Simulation summary

According to r2SCAN, monoclinic barium scandium fluoride (BaSc₂F₈) (C2) has an electron density-of-states effective mass of 15 mₑ, a conduction band effective density of states N_c at 300 K of 1.5e+21 cm⁻³, an energy offset of the second conduction band from the first of 0.03 eV, an effective mass of holes of 12 mₑ, a DOS effective mass m*_DOS (holes) of 12 mₑ and an effective DOS N_v (T = 300 K) of 1e+21 cm⁻³. At the r2SCAN level, cristobalite-type boron phosphate shows an electron density-of-states effective mass of 0.56 mₑ, a conduction band effective density of states N_c at 300 K of 1.1e+19 cm⁻³, an energy offset of the second conduction band from the first of 1.15 eV, an effective mass of holes of 4.2 mₑ, a DOS effective mass m*_DOS (holes) of 12 mₑ and an effective DOS N_v (T = 300 K) of 1e+21 cm⁻³. According to r²SCAN+rVV10, Rh3TeBr7 (P3m1) has an electron density-of-states effective mass of 4.6 mₑ, a conduction band effective density of states N_c at 300 K of 2.4e+20 cm⁻³, an energy offset of the second conduction band from the first of 0.01 eV, an effective mass of holes of 5.4 mₑ, a DOS effective mass m*_DOS (holes) of 14 mₑ and an effective DOS N_v (T = 300 K) of 1.4e+21 cm⁻³. At the r2SCAN level, monoclinic calcium magnesium iridium oxide (Ca₂MgIrO₆) (C2/m) shows an electron density-of-states effective mass of 2.1 mₑ, a conduction band effective density of states N_c at 300 K of 7.8e+19 cm⁻³, a splitting between the lowest CB and the next like-spin CB of 0.36 eV, an effective mass of holes of 2.4 mₑ, a DOS effective mass m*_DOS (holes) of 2.3 mₑ and an effective DOS N_v (T = 300 K) of 9e+19 cm⁻³. At the r²SCAN+U level, monoclinic lead chromium vanadium oxide (PbCrVO₅) (C2/c) shows an electron density-of-states effective mass of 2.1 mₑ, a conduction band effective density of states N_c at 300 K of 7.5e+19 cm⁻³, a splitting between the lowest CB and the next like-spin CB of 0.43 eV, an effective mass of holes of 6.8 mₑ, a DOS effective mass m*_DOS (holes) of 11 mₑ and an effective DOS N_v (T = 300 K) of 8.6e+20 cm⁻³. According to r2SCAN, cubic palladium zirconium fluoride (PdZrF₆) (Fm3̄m) has an electron density-of-states effective mass of 30 mₑ, a conduction band effective density of states N_c at 300 K of 4.2e+21 cm⁻³, a splitting between the lowest CB and the next like-spin CB of 0.00 eV, an effective mass of holes of 15 mₑ, a DOS effective mass m*_DOS (holes) of 18 mₑ and an effective DOS N_v (T = 300 K) of 2e+21 cm⁻³. At the r2SCAN level, cubic Mg₆SiO₈ (Fm3̄m) shows an electron density-of-states effective mass of 0.40 mₑ, a conduction band effective density of states N_c at 300 K of 6.2e+18 cm⁻³, an energy offset of the second conduction band from the first of 3.33 eV, an effective mass of holes of 3.6 mₑ, a DOS effective mass m*_DOS (holes) of 14 mₑ and an effective DOS N_v (T = 300 K) of 1.3e+21 cm⁻³. At the r2SCAN level, monoclinic Na₂In₂B₂P₄O₁₆(OH)₂ (P2₁/c) shows an electron density-of-states effective mass of 0.59 mₑ, a conduction band effective density of states N_c at 300 K of 1.1e+19 cm⁻³, an energy offset of the second conduction band from the first of 0.25 eV, an effective mass of holes of 5.5 mₑ, a DOS effective mass m*_DOS (holes) of 10 mₑ and an effective DOS N_v (T = 300 K) of 8e+20 cm⁻³. At the r²SCAN+U level, monoclinic calcium cobalt oxide (Ca₂Co₂O₅) (P2/c) shows an electron density-of-states effective mass of 4.5 mₑ, a conduction band effective density of states N_c at 300 K of 2.4e+20 cm⁻³, a splitting between the lowest CB and the next like-spin CB of 0.00 eV, an energy offset to the CBM of the other spin channel of 0.19 eV, an effective mass of holes of 0.61 mₑ and a DOS effective mass m*_DOS (holes) of 0.71 mₑ. At the r2SCAN level, RbZn2(HPO4)(PO4) (P-1) shows an electron density-of-states effective mass of 0.53 mₑ, a conduction band effective density of states N_c at 300 K of 9.6e+18 cm⁻³, an energy offset of the second conduction band from the first of 1.60 eV, an effective mass of holes of 9.8 mₑ, a DOS effective mass m*_DOS (holes) of 12 mₑ and an effective DOS N_v (T = 300 K) of 9.9e+20 cm⁻³. According to r²SCAN+rVV10, monoclinic PdAs₂F₈ (C2/m) has an electron density-of-states effective mass of 4.2 mₑ, a conduction band effective density of states N_c at 300 K of 2.2e+20 cm⁻³, an energy offset of the second conduction band from the first of 3.96 eV, an effective mass of holes of 11 mₑ, a DOS effective mass m*_DOS (holes) of 9.2 mₑ and an effective DOS N_v (T = 300 K) of 7e+20 cm⁻³. At the r²SCAN+U level, rhombohedral sodium calcium vanadium chloride (Na₂CaVCl₆) (R3) shows an electron density-of-states effective mass of 9.0 mₑ, a conduction band effective density of states N_c at 300 K of 6.8e+20 cm⁻³, a splitting between the lowest CB and the next like-spin CB of 0.00 eV, an energy offset to the CBM of the other spin channel of 0.84 eV, an effective mass of holes of 16 mₑ and a DOS effective mass m*_DOS (holes) of 13 mₑ. According to r2SCAN, CaBeF4 (I41/amd) has an electron density-of-states effective mass of 0.60 mₑ, a conduction band effective density of states N_c at 300 K of 1.2e+19 cm⁻³, an energy offset of the second conduction band from the first of 1.02 eV, an effective mass of holes of 6.5 mₑ, a DOS effective mass m*_DOS (holes) of 8.3 mₑ and an effective DOS N_v (T = 300 K) of 6e+20 cm⁻³. According to r²SCAN+U, triclinic Sr₂CoTeO₆ (P1̄) has an electron density-of-states effective mass of 0.42 mₑ, a conduction band effective density of states N_c at 300 K of 6.8e+18 cm⁻³, a splitting between the lowest CB and the next like-spin CB of 0.87 eV, an effective mass of holes of 3.4 mₑ, a DOS effective mass m*_DOS (holes) of 3.2 mₑ and an effective DOS N_v (T = 300 K) of 1.4e+20 cm⁻³. At the r²SCAN+rVV10 level, C12H9FOS2 (P21) shows an electron density-of-states effective mass of 6.3 mₑ, a conduction band effective density of states N_c at 300 K of 3.9e+20 cm⁻³, an energy offset of the second conduction band from the first of 0.00 eV, an effective mass of holes of 11 mₑ, a DOS effective mass m*_DOS (holes) of 8.5 mₑ and an effective DOS N_v (T = 300 K) of 6.2e+20 cm⁻³. According to r2SCAN, orthorhombic calcium tin phosphide (Ca₅Sn₂P₆) (Pbam) has an electron density-of-states effective mass of 0.28 mₑ, a conduction band effective density of states N_c at 300 K of 3.7e+18 cm⁻³, an energy offset of the second conduction band from the first of 0.30 eV, an effective mass of holes of 0.52 mₑ, a DOS effective mass m*_DOS (holes) of 1.2 mₑ and an effective DOS N_v (T = 300 K) of 3.2e+19 cm⁻³. According to r²SCAN+rVV10, hexagonal rubidium mercury selenide (Rb₆HgSe₄) (P6₃mc) has an electron density-of-states effective mass of 0.32 mₑ, a conduction band effective density of states N_c at 300 K of 4.5e+18 cm⁻³, an energy offset of the second conduction band from the first of 0.96 eV, an effective mass of holes of 3.3 mₑ, a DOS effective mass m*_DOS (holes) of 4.0 mₑ and an effective DOS N_v (T = 300 K) of 2e+20 cm⁻³. At the r²SCAN+U level, orthorhombic MgFeAl₆Si₂O₁₂(BO₃)₂ (Pmc2₁) shows an electron density-of-states effective mass of 0.86 mₑ, a conduction band effective density of states N_c at 300 K of 2e+19 cm⁻³, a splitting between the lowest CB and the next like-spin CB of 0.13 eV, a DOS effective mass m*_DOS (holes) of 23 mₑ, an effective DOS N_v (T = 300 K) of 2.7e+21 cm⁻³ and an energy separation to the next valence band of the same spin of 0.00 eV. According to r2SCAN, NASICON-type CdZr₄(PO₄)₆ has an electron density-of-states effective mass of 22 mₑ, a conduction band effective density of states N_c at 300 K of 2.5e+21 cm⁻³, an energy offset of the second conduction band from the first of 0.31 eV, an effective mass of holes of 3.1 mₑ, a DOS effective mass m*_DOS (holes) of 3.7 mₑ and an effective DOS N_v (T = 300 K) of 1.8e+20 cm⁻³. At the r2SCAN level, monoclinic KSb(CO₃)₂ (C2/c) shows an electron density-of-states effective mass of 6.9 mₑ, a conduction band effective density of states N_c at 300 K of 4.6e+20 cm⁻³, an energy offset of the second conduction band from the first of 0.22 eV, an effective mass of holes of 3.5 mₑ, a DOS effective mass m*_DOS (holes) of 6.3 mₑ and an effective DOS N_v (T = 300 K) of 3.9e+20 cm⁻³. According to r²SCAN+rVV10, Ag2SnSiTe4 (Fmm2) has an electron density-of-states effective mass of 0.22 mₑ, a conduction band effective density of states N_c at 300 K of 2.7e+18 cm⁻³, an energy offset of the second conduction band from the first of 1.58 eV, an effective mass of holes of 0.33 mₑ, a DOS effective mass m*_DOS (holes) of 1.1 mₑ and an effective DOS N_v (T = 300 K) of 2.9e+19 cm⁻³. According to r²SCAN+rVV10, Ba3P2Se8 (P-3m1) has an electron density-of-states effective mass of 0.37 mₑ, a conduction band effective density of states N_c at 300 K of 5.6e+18 cm⁻³, an energy offset of the second conduction band from the first of 0.62 eV, an effective mass of holes of 0.60 mₑ, a DOS effective mass m*_DOS (holes) of 1.3 mₑ and an effective DOS N_v (T = 300 K) of 3.7e+19 cm⁻³. At the r2SCAN level, RbTl2PuF6 (P21/c) shows an electron density-of-states effective mass of 0.66 mₑ, a conduction band effective density of states N_c at 300 K of 1.3e+19 cm⁻³, a splitting between the lowest CB and the next like-spin CB of 0.08 eV, an energy offset to the CBM of the other spin channel of 0.08 eV, a DOS effective mass m*_DOS (holes) of 21 mₑ and an effective DOS N_v (T = 300 K) of 2.3e+21 cm⁻³. At the r²SCAN+U level, K2FeCl5·H2O (Pnma) shows an electron density-of-states effective mass of 23 mₑ, a conduction band effective density of states N_c at 300 K of 2.7e+21 cm⁻³, a splitting between the lowest CB and the next like-spin CB of 0.00 eV, an effective mass of holes of 7.8 mₑ, a DOS effective mass m*_DOS (holes) of 6.6 mₑ and an effective DOS N_v (T = 300 K) of 4.3e+20 cm⁻³.